- ScLaO3 (scandium lanthanum oxide) [C2/c]: DFT (PBEsol) hole eff. mass (directional harmonic avg.) 0.853 m₀
- SnZnGe2O7 [C2]: DFT (LDA) heat of formation -1.90 eV atom⁻¹
- Hf2CSi [R-3m]: DFT (PBEsol) (remark: doubtful: it includes the strain energy of another functional's geometry) heat of formation -0.78 eV atom⁻¹
- AlB5As6 [P-6m2]: PBE+D3(BJ) lowest optical-branch frequency at the BZ center (negative for an imaginary mode) -326.3 cm^-1